r²SCAN gives tetragonal Be2Dy2GeO7 (P-421m, tetragonal) an electron effective mass in the ab plane of 0.47 mₑ and a c-axis electron effective mass of 0.60 mₑ.
r²SCAN predicts that SrCo4B4 (P42/n) has a strontium electric field gradient (V_zz) of 12.4 ×10²¹ V/m², a strontium electric field gradient (EFG) asymmetry parameter of 0.00, an absolute value of eQV_zz/h at the strontium nucleus of 91.6 MHz, a highest pure quadrupole resonance frequency of strontium of 15.3 MHz, a cobalt electric field gradient (V_zz) of 1.35 ×10²¹ V/m² and a cobalt electric field gradient (EFG) asymmetry parameter of 0.48.
r²SCAN gives K3TeF7 (Cm) an average volume of potassium atoms by Bader partitioning of 19.9 Å3, an average volume of tellurium atoms by Bader partitioning of 13.4 Å3 and an average volume of fluorine atoms by Bader partitioning of 16.8 Å3.
HSE06 gives monoclinic Bi2O2S (C2/c, monoclinic) a calculated E_gap of 2.14 eV.
HSE06 predicts that CaGdAlO4 (I4mm) has a calculated E_gap of 4.98 eV. When CaGdAlO4 (I4/mmm) is measured, the band gap is 4.5 eV (single crystal).
r2SCAN+rVV10 predicts that Rb2Zn2AsP (P-6m2) has a valence-band hole effective mass within the ab plane of 0.29 mₑ.
r²SCAN gives hexagonal AlC2GeNb4 (P-6m2, hexagonal) an average volume of niobium atoms by Bader partitioning of 13.9 Å3, an average volume of aluminum atoms by Bader partitioning of 18.5 Å3, an average volume of germanium atoms by Bader partitioning of 19.2 Å3 and an average volume of carbon atoms by Bader partitioning of 11.3 Å3.
r²SCAN predicts that tetragonal Fe5Ir4 (I4/mmm, tetragonal) has a density of states at the Fermi level with spin-orbit coupling of 0.75 per eV per atom and a cohesive energy E_c including the spin-orbit interaction of 5.46 eV atom⁻¹.
r2SCAN+U predicts that monoclinic Co2NbO9Sr3 (C2, monoclinic) has a B/G of 1.94, a v_l of 6.50 km s⁻¹, a shear-wave speed c_s of 3.60 km s⁻¹, a mean sound velocity v_m of 4.01 km s⁻¹, a θ_D of 519 K and a minimum lattice thermal conductivity of 1.4 W m-1 K-1.
r²SCAN predicts that orthorhombic Ge2Ti (Cmcm, orthorhombic) has a CIE 1976 lightness of 78, a CIELAB a* of 2, a CIELAB b* (+ yellow, − blue) of -2 and a chroma C* of 3.
r2SCAN+rVV10 gives orthorhombic K3NbSe4 (Pnma, orthorhombic) an elastic constant C11 of 36.8 GPa, an elastic constant C12 of 15.3 GPa, an elastic constant C13 of 10.1 GPa, an elastic constant C22 of 26.5 GPa, an elastic constant C23 of 12.9 GPa and an elastic constant C33 of 31.4 GPa.
r²SCAN gives monoclinic CoLaN3 (C2/m, monoclinic) a convex hull distance ΔE_hull of 36 meV per atom, an energy of cohesion of 5.21 eV atom⁻¹ and a mass density of 5.07 g/cm³.
r2SCAN+U gives rhombohedral Ba2NiO12Te3 (R-3m, rhombohedral) an average electron effective mass of 0.43 mₑ.
r2SCAN+U predicts that cubic AlFeO6Sr2 (Fm-3m, cubic) has an ε_2^inter(3 eV) of 3.6 and an ε_2^inter(5 eV) of 1.9.
r2SCAN+rVV10 gives orthorhombic Se3Sr (Aea2, orthorhombic) a calculated direct band gap of 0.51 eV.
r²SCAN predicts that hexagonal Al11LaMgO19 (P63mc, hexagonal) has a density-of-states mass of conduction electrons of 30 mₑ, a N_c at 300 K of 4e+21 cm⁻³, a gap to the next-higher conduction band of 0.00 eV, an effective mass (holes) of 2.0 mₑ, a m*_DOS,h of 3.6 mₑ and an effective density of states for holes at T = 300 K of 1.7e+20 cm⁻³.